{"compound": "ordered Ta₀.₅Nb₀.₅W₀.₅Mo₀.₅", "space_group": "Imm2", "method": "rVV10", "remark": "doubtful: it includes the strain energy of another functional's geometry", "energy relative to the P4mm ordering [meV atom⁻¹]": 1.127}
{"compound": "SnGeCSi₅", "space_group": "P222", "system": "-1.5% strain applied along the [001] axis", "method": "TASK", "calculated band-gap energy [eV]": 0.00}